Calculated properties

DFT (PBE) run on In3Ga3S2Se4, sheet finished: electron affinity = 3.93 eV
MS2 run on TiSe2, 2D slab finished: electron affinity = 5.58 eV
r2SCAN meta-GGA run on Sc2SeTe2, 2D slab finished: electron affinity = 4.97 eV
PBEsol+D3(BJ) run on Ga2TeSe, sheet (remark: doubtful) finished: electron affinity = 3.71 eV